First-principles data

| Crystal | Case | Theory | Remark | Log10 of the uptake rate on Co(0001) over that on SiO2 (250 °C) | Log10 of the uptake rate on Co(0001) over that on SiO2 (400 °C) |
|---|---|---|---|---|---|
| bare Co(0001) vs. a-SiO2 (4.1 OH/nm²) | initial uptake of MoCl5 after the inhibitor aniline (100 Pa; a full layer wherever it stays), P_prec = 10 Pa | transition-state theory on rev-vdW-DF2//r²SCAN+rVV10 (no better than guessing on published processes) | this method missed its lab check on sticking probabilities; first steps on ideal surfaces, not a film's selectivity; one patch of a glass that a learned potential made; the slab has a lower form; this approach missed its lab check on selectivity; uptake on Co(0001) may be too high; uptake on SiO2 may be too low | 2.0 | 2.5 |